{"compound": "Bi2S3O12", "space_group": "C2/c", "system": "As substituting for Bi, 1 in 4", "method": "HSE06 hybrid DFT", "remark": "doubtful: the cell isn't fully relaxed", "calculated widest DOS gap near the Fermi level E_F [eV]": 5.912, "calculated energy gap between occupied and unoccupied states [eV]": 5.912}
{"compound": "Co₃NiCu₁₀", "space_group": "C2", "method": "MACE-MPA-0 (machine-learned potential)", "Hill-averaged shear modulus G_H [GPa]": 59.95, "aggregate Young's modulus Y (VRH) [GPa]": 158.2, "highest Gamma-point phonon wavenumber of the calculated cell [1/cm]": 247.1, "formation energy referenced to the Immm phases of Co₂Cu₅ and Ni₂Cu₅ [meV atom⁻¹]": 5.453, "ν (Hill average)": 0.320, "polycrystalline P-wave velocity [km s⁻¹]": 5.053}
{"compound": "La₄AgIn(110) surface", "space_group": "P4/mmm", "system": "5.5 Å film", "method": "HSEsol", "work function φ [eV]": 3.21}
{"compound": "CdSn₃Se₄", "space_group": "R3̄m", "system": "neutral tin on the selenium site (next to 6 Sn), 32-atom cell", "method": "HSE06 hybrid DFT", "calculated energy gap between occupied and unoccupied states [eV]": 0.000}